formula; space group; case; theory; remark; surface energy [J/m²]
Ba₄Sb₂Se; I4̄2d, no. 122; (001) surface plane; r2SCAN+rVV10; may be polar; 0.65
Mo3Cr; P4/nmm; (001) surface; r2SCAN; -; 2.40
Ti₃Mn₂C; R32, no. 155; (0001) surface plane; r2SCAN; -; 1.88
MgMnNi₄; F4̄3m, no. 216; (111) surface plane; r2SCAN; -; 1.94
MoRu3; P63/mmc; (0001) surface; r2SCAN; -; 2.54
Cs₃BaInSn₃; C2/c, no. 15; (010) surface plane; r2SCAN; -; 0.25
Mg₃HgO₄; Pmn2₁, no. 31; (120) surface plane; r2SCAN; -; 1.15
Hf₂Si; Fddd, no. 70; (011) surface plane; r2SCAN; -; 2.31
Bi2FeMoO7; Cc; (11-1) surface; r2SCAN+rVV10; -; 0.75
YFe₅P₃; Pnma, no. 62; (001) surface plane; r2SCAN; -; 1.64
TaRu₃; Pm3̄m, no. 221; (110) surface plane; r2SCAN; -; 2.80
VSiO₃; C2/c, no. 15; (130) surface plane; r2SCAN+U; -; 1.47
Li2SiF6; P321; (10-10) surface; r2SCAN; -; 0.52
Mn₃Sn; Pm3̄m, no. 221; (100) surface plane; r2SCAN; -; 1.30
K₂CuTiO₄; P4̄n2, no. 118; (110) surface plane; r2SCAN+rVV10; may be polar; 0.63
LiCrS₂; P6₃mc, no. 186; (0001) surface plane; r2SCAN; -; 0.59